Calculated properties

clean GaN(000-1)-2×2 with Ga adatoms, neutral Sn atom on Ga's site, 1.05 nm² cell by RPBE//r²SCAN+rVV10 (remark: r2SCAN+rVV10 missed its lab check; the polar slab has an unscreened field; the reference has a trapped carrier, so it depends on that one's depth) → segregation energy from the sixth atomic layer to an adatom's place (negative if favourable) -1.53 eV, segregation energy from the sixth atomic layer to the second atomic layer (negative if favourable) -0.69 eV, segregation energy from the sixth atomic layer to the fourth atomic layer (negative if favourable) -0.25 eV
adatom-reconstructed clean Ge(111)-2×2, neutral Sb atom on Ge's site, 1.66 nm² cell by HSE06-D3(BJ)//r²SCAN+rVV10 (remark: r2SCAN+rVV10 missed its lab check) → segregation energy from the sixth atomic layer to an adatom's place (negative if favourable) -0.93 eV, segregation energy from the sixth atomic layer to the top atomic layer (a site that bears an adatom) (negative if favourable) -0.87 eV, segregation energy from the sixth atomic layer to the top atomic layer (a threefold site) (negative if favourable) -1.04 eV, segregation energy from the sixth atomic layer to the third atomic layer (negative if favourable) -0.31 eV
clean Ge(111)-2×2 with adatoms, neutral Ga atom on Ge's site, 1.66 nm² cell by HSE06-D3(BJ)//r²SCAN+rVV10 (remark: r2SCAN+rVV10 missed its lab check; may include the trapping of the dopant's carrier) → segregation energy from the sixth atomic layer to an adatom's place (negative if favourable) -0.23 eV, segregation energy from the sixth atomic layer to the top atomic layer (a site that bears an adatom) (negative if favourable) -0.13 eV, segregation energy from the sixth atomic layer to the top atomic layer (a threefold site) (negative if favourable) -0.28 eV, segregation energy from the sixth atomic layer to the second atomic layer (negative if favourable) -0.15 eV, segregation energy from the sixth atomic layer to the third atomic layer (negative if favourable) -0.20 eV
adatom-reconstructed clean Ge(111)-2×2, neutral Se atom on Ge's site, 1.66 nm² cell by HSE06-D3(BJ)//r²SCAN+rVV10 (remark: r2SCAN+rVV10 missed its lab check; the dopant has lost some of that site's bonds) → segregation energy from the sixth atomic layer to an adatom's place (negative if favourable) -2.06 eV, segregation energy from the sixth atomic layer to the second atomic layer (negative if favourable) -1.74 eV
clean GaN(000-1)-2×2 with Ga adatoms, neutral Ca atom on Ga's site, 1.05 nm² cell by r²SCAN+rVV10 (remark: this method missed its lab check; the polar slab has an unscreened field) → segregation energy from the sixth atomic layer to an adatom's place (negative if favourable) -4.56 eV, segregation energy from the sixth atomic layer to the second atomic layer (negative if favourable) -2.87 eV, segregation energy from the sixth atomic layer to the fourth atomic layer (negative if favourable) -0.31 eV